crystal	space group	system	functional	remark	d(Ta–Ta) of the most stretched bond at a biaxial strain of 8% [Å]	d(Ta–Ta) of the most stretched bond at a biaxial strain of 10% [Å]	d(Ta–Ta) of the most stretched bond at a biaxial strain of 12% [Å]	d(Ta–Ta) of the most stretched bond at a biaxial strain of 14% [Å]
Ta	Im-3m, cubic	in biaxial tension in (110), equal strains in the plane, free along its normal	DFT-r2SCAN	past the first instability in r2SCAN	3.567	3.633	3.699	3.765